Simulation summary

When As1 Sr2 (P1) is calculated with the learned potential PET-MAD, at its own relaxed structure and not DFT's, the equilibrium volume predicted by a machine-learned interatomic potential is 35.20 Å³ per atom, the E_f (MLIP energies, MLIP-relaxed geometries) is -1.099 eV atom⁻¹ and the energy relative to competing phases from a machine-learning potential at its own optimized geometries is 36 meV/atom.

When C26H26O2N10S14 (P-1) is calculated with G₀W₀@r2SCAN, the calculated minimum direct gap minus fundamental gap from G0W0, excluding exciton binding is 0.21 eV.

We ran hybrid DFT (HSE06) on K1 La1 O6 Re2 (Cmmm) and found that its calculated band gap is 2.4 eV.

We ran r2SCAN+rVV10 on NdMnAsTe (Pmmn) (remark: 4f moments left out) and found that its magnetic moment is 0.0 μ_B/atom.

We ran DFT (r2SCAN) on B3 Co4 Mn2 (Pmma) and found that its bulk modulus is 229 GPa.

We ran DFT (r2SCAN) on F6 Nb1 Zn1 (P21) and found that its magnetic moment is 0.0 μ_B/atom.

We ran hybrid DFT (HSE06) on N1 O5 Sc1 Y2 Zr1 (P31m) and found that its calculated band gap is 3.4 eV.

We ran r2SCAN+rVV10 on Ta4SnAs5 (Cm) and found that its energy above the convex hull of competing phases is 41 meV/atom and its density of states at the Fermi level is 0.19 per eV per atom.